Cr₃GaS₆ (space group R3) / r2SCAN, averaged at 300 K / average hole effective mass: 1.24 mₑ
Cl₉Cs₃GeMn₂ (space group P-3m1) / r2SCAN+rVV10 / m*_DOS,e: 2.64 mₑ / effective electron mass mn* in the direction of lowest mass: 1.08 mₑ / m*e along the heaviest axis: 1.36 mₑ / energy of the next band above the CBM at the same k-point, relative to the CBM: 0.36 eV / hole density-of-states effective mass: 1.81 mₑ / minimum eigenvalue of the hole effective-mass tensor: 0.91 mₑ
DyInPb₂ (space group P4/mmm) / r²SCAN / density: 10.59 g/cc / energy relative to competing phases: 17 meV atom⁻¹ / DOS at the Fermi level: 0.48 per eV per atom
In₄Pt₃ (space group P4/mmm) / r2SCAN, for the best-conducting or the mean polarisation / lowest plasmon energy ħω_p (highest-conductivity or averaged polarization): 12.17 eV